DFT results

Task: estimate the PET-MAD-S 1.6 (machine-learned potential) result for indium antimonide (InSb) (ε<sub>biax</sub> = +0.8% in the (110) plane).
Answer: elastic strain energy 1.272 meV/atom and mean biaxial stress (tension positive) 0.698 GPa